Calculated properties

Formula  Space group  System  Functional  G0W0 correction to the HSE06 band gap [eV]
monoclinic Rb₃ZnP₂H  Cm  start: HSE06  derived from G0W0@HSE06  0.79
orthorhombic Sr₂C₂S  Cmme  start: HSE06  derived from G0W0@HSE06  1.37